| compound | space group | case | functional | computed bandgap energy [eV] |
|---|---|---|---|---|
| InIrPdSc | I4̄m2 | - | DFT-HSE06 | 0.00 |
| Li₃NaSe₂ | P4̄m2 | at the lattice parameters of NaLi₃Te₂ | HSEsol | 2.99 |